Simulation summary

compound	space group	case	functional	remark	VBM depth below vacuum [eV]
orthorhombic GaAl3BAs5	Imm2	(100) facet, 3.9 Å film	HSE12s	-	5.7
orthorhombic LuBiO3	Pnma	(100) facet, 12.2 Å film	WC	-	5.5
YbAuSb	-	(10-10)-oriented slab, about 8 Å thick, with Cu for the outermost Au	HSE06 hybrid DFT	-	4.4
orthorhombic BeHgS2	Pna21	(100) facet, 12.8 Å film	DFT (PBEsol)	-	6.0
In3PAs2	Imm2	(100) surface, 6.4 Å film	HSE06 hybrid DFT	-	5.4
monoclinic SnGeS2Se2	Cm	two-dimensional crystal, 1 layer	TM	doubtful	5.9
rhombohedral LiVSe2	R3m	(11-20) facet, 10.1 Å film	r2SCAN meta-GGA	-	4.9
NaGaAs	C2/m	(001) surface, 21.3 Å film	rVV10	-	3.1
orthorhombic Ca2MgSe3	Immm	(100) facet, 6.1 Å film	r2SCAN+D3(BJ)-ATM	-	4.2
trigonal CaSn2Te3	P-3m1	(10-10) facet, 11.6 Å film	TASK	-	4.8
BeP2	P21/c	(100) surface, 7.9 Å film	DFT-LDA	-	5.3
Ga2PSb	Cm	(010) surface, 4.1 Å film	HSE06 hybrid DFT	-	5.5